{"formula": "tetragonal FeCrN₂", "sg": "I-42d, no. 122", "xc": "DFT-r2SCAN", "orbital-resolved DOS at E_F for Fe 3d (eV⁻¹ per Fe atom)": 0.57, "orbital-resolved DOS at E_F for Cr 3d (eV⁻¹ per Cr atom)": 0.38, "orbital-resolved DOS at E_F for N 2p (eV⁻¹ per N atom)": 0.058}
{"formula": "CaYMg2", "sg": "Fm-3m", "xc": "DFT-r2SCAN", "orbital-resolved DOS at E_F for Ca 3d (eV⁻¹ per Ca atom)": 0.59, "orbital-resolved DOS at E_F for Y 4d (eV⁻¹ per Y atom)": 1.44}